Compound  Symmetry  Case  Method  Vacancy formation energy for the most electronegative species with RPA correction [eV]
orthorhombic RaSbO₂Cl  Cmcm  point defect V_{O}×  r2SCAN+rVV10 with the RPA's correction  4.34
trigonal BaSr₂MgSi₂O₈  P-3m1  point defect V_{O}×  r2SCAN with the RPA's correction  5.99